Formula	Case	Method	Result
gaseous Ga(OiPr)2⁻	singlet, anion of: diisopropoxogallium	ωB97X-D3(BJ)	shortest Ga-O distance (center to ligand) 1.902 Å; longest Ga-O distance (center to ligand) 1.934 Å; O-Ga-O angle 96 degrees
gaseous [Ga(OMe)]2	-	PBE0-D3(BJ)	shortest Ga-O distance (centre to ligand) 2.012 Å; longest Ga-O distance (centre to ligand) 2.016 Å; intrinsic atomic orbital charge on the central Ga 0.40 e; Bader charge on the central Ga 0.72 e; distance between the two central atoms 3.200 Å